DFT results

* Mg₃HgTe₄ (space group #215): at 0 K, r2SCAN+rVV10 largest clamped Pockels coefficient r 7.37 pm/V, largest clamped n³r 116.2 pm/V, clamped n³r over the permittivity along the field in the best direction 11.65 pm/V
* BaGa₂GeS₆ (space group #1): at 0 K, r2SCAN largest clamped Pockels coefficient r 4.88 pm/V, largest clamped n³r over the permittivity along the field 4.53 pm/V, clamped n³r in the best direction 58.6 pm/V
* TmYO₃ (space group #5): at 0 K, r2SCAN largest clamped Pockels coefficient r 0.18 pm/V, largest clamped n³r over the permittivity along the field 0.10 pm/V, clamped n³r in the best direction 1.3 pm/V
* K₆PbSe₄ (space group #186): at 0 K, r2SCAN largest clamped Pockels coefficient r 0.70 pm/V, largest clamped n³r 5.3 pm/V, largest clamped n³r over the permittivity along the field 0.67 pm/V